Computed values

* YAg2Al (space group No. 194), on the lattice of YPd2Al: r2SCAN phonon-limited basal-plane resistivity at 300 K 15.29 micro-ohm cm, c-axis resistivity due to electron-phonon scattering at 300 K 42.12 micro-ohm cm, electron-phonon coupling strength λ 0.431, electron mean free path at 300 K 6.568 nm
* NiSnO3 (space group R3c): PET-OMat-S (machine-learned potential) (remark: not the ground state; without LO-TO splitting) maximum zone-center phonon frequency (no LO-TO splitting) 644 1/cm
* SrPbO2 (space group No. 26): rVV10 orientationally averaged effective hole mass (harmonic average) 0.305 m_0, maximum zone-centre phonon frequency ω_max of the modelled cell 289.9 1/cm
* GaAl3P3N (space group No. 38): r2SCAN+SOC atomic volume 17.8 Å³ per atom
* Sr2Li2SiGe (space group No. 99): optPBE-vdW density of states N(E) averaged over approximately EF ± 0.2 eV 0.659 states/eV per atom
* TiPdGe (space group No. 189): HSE03 density of states N(E) averaged over approximately EF ± 0.2 eV 0.272 states/eV per atom
* Ta2Nb2AsP3 (space group No. 8): r2SCAN+SOC ΔE_mix vs. Cm Nb4AsP3 and Cm Ta4AsP3 0.626 meV atom⁻¹
* Cd3HgSTe3 (space group Pm): LDA (remark: doubtful: it includes the strain energy of another functional's geometry) enthalpy of formation -0.33 eV/atom
* BaSrHf3Se8 (space group No. 8), on the lattice of BaSrHf3S8: HSE06 calculated minimum direct energy gap 1.841 eV
* Cd7S4Se3 (space group No. 160): AM05 (remark: doubtful: it includes the strain energy of another functional's geometry) enthalpy of formation -0.57 eV/atom
* Sc3InO (space group Pm-3m): r2SCAN frequency of the lowest Γ-point optical mode (negative values denote imaginary frequencies) 153.2 1/cm
* Ti2ZnAl (space group I4/mmm): HSE12 calculated energy band gap 0.00 eV